At the r2SCAN+rVV10 level, Cu2CdSnTe3S (space group Cm) shows a 5p orbital population per Sn atom (occupied states) of 2.2, a 5s orbital population per Te atom (occupied states) of 1.8, a centroid of the occupied Te 5s PDOS (E_VBM = 0) of -11.72 eV, a 5p orbital population per Te atom (occupied states) of 4.6, a centroid of the occupied Te 5p PDOS (E_VBM = 0) of -3.17 eV and a 3p orbital population per S atom (occupied states) of 4.9.